First-principles data

Compound & Symmetry & Case & Theory & Remark & Result \\
\hline
the gas-phase dissociative ionization e⁻ + HfCl3(acac) → HfCl2(acac) + Cl⁺ + 2 e⁻ & - & acac: acetylacetonato & ωB97M-V//ωB97X-D3(BJ) & not checked against measurements & thermochemical threshold energy at 0 K 17.40 eV \\
SiCl$_2$ on Si/Ti-terminated Ti$_5$Si$_3$(0001) & - & - & detailed balance with unit sticking on rev-vdW-DF2 & this method missed its lab check on binding energies; the program warned about an electronic state; some starts fell apart, so it may be short-lived & log10 of the desorption rate constant in s⁻¹ (200 °C) -19.8; log10 of the desorption rate constant in s⁻¹ (300 °C) -13.3; log10 of the desorption rate constant in s⁻¹ (400 °C) -8.8 \\
zincite (ZnO) & - & As at the O position, charge 0, spin 1/2, about Cs symmetry, nucleus: O with 4 Zn at 1.96 to 1.98 Å, 3.32 Å from the atom with the most spin, mean of 2 alike & DFT-HSE06 & - & net p spin on the atom (in its PAW sphere) 0.023 electrons \\
parallel bilayer of PtSe2 on ZrS2 in AbC CaB stacking & - & sites lettered from the bottom, anions in capitals, strained to a common lattice & HSE06-D3(BJ) on r2SCAN+rVV10 geometries & not checked against measurements; sensitive to the layer spacing, which this method didn't relax & energy relative to AbC AbC stacking 147.35 meV per unit cell \\
gaseous Ir(OH) & - & name: hydroxoiridium & r2SCAN-D4//ωB97X-D3(BJ) & not checked against measurements; not a one-electron transition, so may not be a spectrum's first strong band & vertical ionization energy 8.77 eV; vertical electron affinity 1.33 eV \\
monoclinic P21/c Hf$_{0.5}$Zr$_{0.5}$O$_2$ with 6.25% cation-site Lu doping and 1.56% of O sites vacant for charge compensation & - & clamped to the polar phase's (111) plane at +2% biaxial strain, in its own lowest orientation, one quasi-random Hf15Zr15Lu2O63 cell & r2SCAN+rVV10 & not checked against measurements & calculated band gap (counting any defect levels) 3.87 eV \\
monoclinic HfO2 & P21/c & S on O's site, charge -1, spin 1/2, on the O site with 3 Hf at a mean 2.08 Å, about C1 symmetry, nucleus: Hf with 7 O at 2.05 to 2.26 Å, 5.58 Å from the atom with the most spin & r2SCAN on HSE06 geometries & - & net spin on the atom (in its Voronoi cell) 0.007 electrons \\
gaseous TeCl3⁻ & - & singlet, anion of: tellurium trichloride & ωB97X-D3(BJ) & - & Hirshfeld charge on the Te atom 0.12 e; least positive Hirshfeld charge on one Cl atom -0.45 e; most positive Hirshfeld charge on one Cl atom -0.23 e \\